First-principles data

a free-standing (101) film of 4 cation layers cut from anatase (I41/amd) TiO2, 2×1 cell, with 2 × (O replaced by 2 F) on each face per 39 Å² cell; one-shot HSE06 on r²SCAN+rVV10 orbitals and geometries (remark: not checked against measurements; one-shot gaps come out too wide in this compound; the k-mesh can miss a band edge); electron affinity (from the bulk band edge, mean of both faces): 6.18 eV
vacuum-separated HfO2 (101) slab containing 6 cation planes and constructed from the tetragonal structure (space group P42/nmc), Miller indices referred to a 3.6 × 3.6 × 5.2 Å cell, clean surface; r²SCAN+rVV10 (remark: not checked against measurements; the k-mesh can miss a band edge); electron affinity (from the bulk band edge, mean of both faces): 2.48 eV
isolated slab with 8 metal-atom layers built from bulk ferroelectric Pca21 Hf0.5Zr0.5O2 in the (101) orientation, polar axis c, Hf and Zr in alternate planes, with 1 × (O replaced by N on the positive face and O replaced by F on the negative face) per 37 Å² cell; r²SCAN+rVV10 (remark: not checked against measurements; the k-mesh can miss a band edge); electron affinity (from the bulk band edge, polarization's positive face): 2.31 eV; electron affinity (from the bulk band edge, polarization's negative face): 2.93 eV
a free-standing (011) film of 8 cation layers cut from polar orthorhombic (Pca21) ZrO2, polar axis c, with 3 × (O added as a peroxide) on each face per 38 Å² cell; r²SCAN+rVV10 (remark: not checked against measurements; the k-mesh can miss a band edge); electron affinity (from the bulk band edge, polarization's positive face): 3.56 eV; electron affinity (from the bulk band edge, polarization's negative face): 4.39 eV
a free-standing (0001) film of 6 cation layers cut from wurtzite (P63mc) AlN, 2×2 cell, with 3 × (NH2⁻ added on the positive face and H⁺ added on the negative face) per 33 Å² cell; one-shot HSE06 on r²SCAN+rVV10 orbitals and geometries (remark: not checked against measurements; sensitive to the arrangement of H; the k-mesh can miss a band edge); electron affinity (from the bulk band edge, polarization's positive face): 0.78 eV; electron affinity (from the bulk band edge, polarization's negative face): -0.78 eV
substrate-free SnO2 film (tetragonal rutile, P42/mnm) with (100) orientation and 3 layers of cations, no adsorbates; one-shot HSE06 on r²SCAN+rVV10 orbitals and geometries (remark: not checked against measurements; a one-shot gap may be too wide; the k-mesh can miss a band edge); electron affinity (from the bulk band edge, mean of both faces): 6.28 eV
a free-standing (110) film of 12 cation layers cut from cubic (fluorite, Fm-3m) CeO2, bare; r²SCAN+rVV10 (remark: not checked against measurements; the k-mesh can miss a band edge); electron affinity (from the bulk band edge, mean of both faces): 3.31 eV